r²SCAN gives amorphous P0.8Ga0.2O2.3 on GaN (remark: a learned potential made the glass) an insulator density of 2.34 g/cm³ and an insulator's optical permittivity of 2.12.
r²SCAN predicts that amorphous Al0.6Zn0.4O1.3 on GaN (remark: a learned potential made the glass) has an insulator density of 3.60 g/cm³ and an insulator's optical permittivity of 2.88.
r²SCAN gives an a-B0.7Y0.3O1.5 gate dielectric on 4H-SiC (remark: a learned potential made the glass) an insulator density of 3.01 g/cm³ and an insulator's optical permittivity of 2.67.
r²SCAN gives an a-Be0.9In0.1O1.05 gate dielectric on 4H-SiC (remark: a learned potential made the glass) an insulator density of 3.16 g/cm³ and an insulator's optical permittivity of 2.86.
r²SCAN predicts that an a-Si0.7Ca0.3O1.7 gate dielectric on gallium nitride (remark: a learned potential made the glass) has an insulator density of 2.40 g/cm³ and an insulator's optical permittivity of 2.33.
r²SCAN predicts that an a-Sc0.6Al0.4O0.91N0.39 gate dielectric on gallium nitride (remark: a learned potential made the glass) has an insulator density of 3.42 g/cm³ and an insulator's optical permittivity of 4.33.
r²SCAN gives an a-PrYO3 gate dielectric on gallium nitride (remark: a learned potential made the glass) an insulator density of 5.57 g/cm³ and an insulator's optical permittivity of 3.92.
r²SCAN predicts that an a-BaO gate dielectric on gallium nitride (remark: a learned potential made the glass) has an insulator density of 5.06 g/cm³ and an insulator's optical permittivity of 3.62.
r²SCAN gives an a-Zr0.8Ga0.2O1.63N0.18 gate dielectric on 4H-SiC (remark: a learned potential made the glass) an insulator density of 5.24 g/cm³ and an insulator's optical permittivity of 4.67.
r²SCAN gives an a-Zr0.6Be0.4O1.6 gate dielectric on 4H-SiC (remark: a learned potential made the glass) an insulator density of 4.48 g/cm³ and an insulator's optical permittivity of 3.96.
r²SCAN predicts that an a-Mg0.7Zr0.3O1.3 gate dielectric on gallium nitride (remark: a learned potential made the glass) has an insulator density of 3.92 g/cm³ and an insulator's optical permittivity of 3.46.
r²SCAN gives amorphous Sc0.7Nb0.3O1.8 on 4H-SiC (remark: a learned potential made the glass) an insulator density of 3.78 g/cm³ and an insulator's optical permittivity of 3.98.